Simulation summary

amorphous SiO2 with a methylated surface, used as a model of SiOCH, having 2.8 Si-CH3 and 1.4 OH per square nanometer, reaction O-H* + Si(nPr)Cl3 → O-Si(nPr)Cl2* + HCl (Si(nPr)Cl3 = trichloro(propyl)silane), surface cell area 1.45 nm² / r2SCAN+rVV10 (remark: one patch of a glass that a learned potential made; the slab may have a lower form) / H–Cl separation at the saddle point for the bond that forms: 2.16 Å / Si–O separation at the saddle point for the bond that forms: 1.92 Å / dTS(O–H) of the bond cleaved in the reaction: 0.98 Å / dTS(Si–Cl) of the bond cleaved in the reaction: 2.23 Å / lower limit on the imaginary-mode wavenumber at the TS: 26 cm-1 / zero-point energy difference between the transition state and the separated reactants: 0.04 eV
Si(111), with one OH on each top Si atom, reaction O-H* + HfCl4 → O-HfCl3* + HCl (first ligand exchange), 1.15 nm² supercell / r2SCAN+rVV10 (remark: the saddle covers only part of the step) / TS distance between the H and Cl atoms that become bonded: 1.84 Å / TS distance between the Hf and O atoms that become bonded: 2.27 Å / d(O–H) at the TS (bond cleaved): 1.01 Å / d(Hf–Cl) at the TS (bond cleaved): 2.82 Å / lower bound on ν‡ (imaginary mode, absolute value): 38 cm-1
OH-terminated amorphous HfO2 (6.7 OH nm⁻²), reaction O-H* + TiCl4 → O-TiCl3* + HCl, surface cell area 1.19 nm² / r2SCAN+rVV10 (remark: one patch of a glass that a learned potential made) / H–Cl separation at the saddle point for the bond that forms: 1.63 Å / Ti–O separation at the saddle point for the bond that forms: 1.84 Å / dTS(O–H) of the bond cleaved in the reaction: 1.13 Å / dTS(Ti–Cl) of the bond cleaved in the reaction: 3.30 Å / lower limit on the imaginary-mode wavenumber at the TS: 111 cm-1 / zero-point energy difference between the transition state and the separated reactants: -0.06 eV
Cl-terminated Si(001)-(2×1) with one subsurface Ge atom directly below the reaction site, reaction H(g) + Cl* → HCl(g) (abstraction by a radical) at a surface Si atom, 2.36 nm² supercell / r2SCAN+rVV10 / TS distance between the H and Cl atoms that become bonded: 1.67 Å / d(Si–Cl) at the TS (bond cleaved): 2.21 Å / lower bound on ν‡ (imaginary mode, absolute value): 692 cm-1
amorphous Al2O3 with 7.2 OH per nm², carrying the product of O-H* + MoOCl4 → O-MoOCl3* + HCl, reaction MoOCl3* + H2 → MoHOCl2* + HCl, 1.11 nm² cell / r2SCAN+rVV10 (remark: one patch of a glass that a learned potential made; the slab has a lower form) / H–Cl separation at the saddle point for the bond that forms: 2.04 Å / Mo–H separation at the saddle point for the bond that forms: 2.10 Å / H-H separation in the transition state, bond broken in the reaction: 0.80 Å / dTS(Mo–Cl) of the bond cleaved in the reaction: 3.75 Å / lower limit on the imaginary-mode wavenumber at the TS: 230 cm-1 / zero-point energy difference between the transition state and the separated reactants: 0.13 eV